First-principles data

formula	symmetry	theory	density of states within about 0.2 eV of the Fermi level [states/eV per atom]
PtAgCu<sub>3</sub>	R3m	r²SCAN+rVV10	0.317